Zr4TeS3 in Pmm2
functional: PBEsol
remark: doubtful: the cell and its end members may not have kept one structure
excess enthalpy over a mechanical mixture of Pnma ZrTe and Pnma ZrS: 79.43 meV per atom